First-principles data

## Ge3 Pd5 Sc2 (Cmc21)
DFT (r2SCAN) results
net spin moment: 0.00 μB per atom

## Ge1 Se4 Sr2 (Ama2)
r2SCAN+rVV10 results
G: 18 GPa
tensile modulus: 45 GPa

## ordered Hf0.5Ti0.5Ru (Fm-3m)
DFT (r2SCAN) results
volume: 15.7 Å3/atom

## ordered Hf0.5Zr0.5Zn (211) surface (Fm-3m)
DFT (r2SCAN) results
workfunction: 3.90 eV

## yavapaiite-type BaMo(PO4)2
DFT (r2SCAN) results
ΔH_f: -2.60 eV per atom

## Ge2 N6 Sr5 (C2/c)
r2SCAN+rVV10 results
effective hole mass m_h* along the direction of smallest mass: 0.88 m_0
maximum eigenvalue of the hole effective-mass tensor: 6.70 m_0
absolute VBM offset between spin channels: 0.00 eV
vertical energy spacing from the valence band edge to the next band below: 0.27 eV

## Ni31Ir (I4/mmm)
DFT (r2SCAN) results
theoretical density: 9.79 g/cm3
signed distance to the hull of all other phases (positive above): 2 meV atom⁻¹
atomization energy per atom: 4.73 eV per atom
Fermi-level density of states: 1.13 per eV per atom

## BiTaO4 (P-1), (010) surface
r2SCAN+rVV10 results
surface energy per unit area: 0.85 J/m²